First-principles data

We ran r²SCAN+D3(BJ) on RbSnBi [P6_3mc, No. 186] and found that its V/N is 40.3 Å^3/atom.